LiH (Fm-3m), Ni substituting for Li, 3.7% Ni; PBE; calculated gap between filled and empty levels: 0.000 eV
Cu₂In₂S₃Se (C2); LDA; calculated gap between filled and empty levels: 0.019 eV
CsFeS₂ (Imm2), P_S (6-fold site), substituted fraction x = 1/16; PW91; calculated gap between filled and empty levels: 0.000 eV
BaAgAs (P6₃/mmc), neutral V_Ba, 24 atoms per supercell; PBEsol; calculated gap between filled and empty levels: 0.000 eV
Li₂IrReO₆ (R3), neutral Liᵢ, 40 atoms per supercell; RPBE; calculated gap between filled and empty levels: 0.000 eV
Ge (P43212), neutral Ge vacancy (site 1 of 2), 24-atom cell; r2SCAN; calculated gap between filled and empty levels: 0.000 eV
ordered Ga₀.₇₅Al₀.₂₅N (Amm2), neutral V_N (next to 4 Ga), 32 atoms per supercell; HSE06; calculated gap between filled and empty levels: 0.000 eV
ordered InAs₀.₅Sb₀.₅ (P3m1), neutral Inᵢ, 36 atoms per supercell; LDA; calculated gap between filled and empty levels: 0.000 eV
RbZn₄As₃ (P4/mmm), neutral V_Zn, 32 atoms per supercell; MS2; calculated gap between filled and empty levels: 0.000 eV
GaAl₂As₃ (P3m1), neutral As_Al (site 2 of 2), 24 atoms per supercell; PBEsol+D3; calculated gap between filled and empty levels: 0.000 eV
InGaPAs (P3m1), Cd_In (next to 3 As and 1 P), substituted fraction x = 1/8; PBE; calculated gap between filled and empty levels: 0.000 eV
trigonal Te (P3221), Cl substituting for Te, 1 in 27; PBEsol+D3(BJ); calculated gap between filled and empty levels: 0.000 eV
In2Ga2SSe3 (P3m1), As substituting for Se (site 3 of 3), 8.33% As; LDA; calculated gap between filled and empty levels: 0.000 eV
ordered MoSe₀.₅Te₁.₅ (P-6m2), Sb_Se, substituted fraction x = 1/6; rev-vdW-DF2; calculated gap between filled and empty levels: 0.000 eV
SnSSe (P3m1), Sb substituting for Sn (next to 6 Se), 12.5% Sb; vdW-DF-cx; calculated gap between filled and empty levels: 0.000 eV
Au₂P₃ (C2/m); TPSS; calculated gap between filled and empty levels: 0.000 eV
CuGaW₂O₈ (P2), P_O (site 4 of 4), substituted fraction x = 1/16; HSE06; calculated gap between filled and empty levels: 0.440 eV
GaAlAsSb (Pmm2), Se_Sb, 25% Se substitution; PBEsol; calculated gap between filled and empty levels: 0.000 eV
cesium silver bismuth bromide (Fm-3m), K_Ag, substituted fraction x = 1/4; HSE06@PBE; calculated gap between filled and empty levels: 2.139 eV
ordered CdS₀.₅Te₀.₅ (P3m1); LDA; calculated gap between filled and empty levels: 0.000 eV; calculated widest gap near the Fermi level: 0.313 eV
tetradymite-type Sb₂SeTe₂ (R-3m), P_Te, +2% equibiaxial strain parallel to (0001), P doping level 25%; LDA; calculated gap between filled and empty levels: 0.000 eV
R8 silicon, neutral V_Si (site 1 of 2), 32 atoms per supercell; SCC-DFTB (tight binding); calculated gap between filled and empty levels: 0.000 eV
ordered Sn₀.₁₂₅Si₀.₈₇₅ (R3m), neutral Snᵢ, 32 atoms per supercell; PBEsol; calculated gap between filled and empty levels: 0.000 eV
NaCl-type strontium oxide, Ag_Sr, 6.25% Ag substitution; LDA; calculated gap between filled and empty levels: 0.000 eV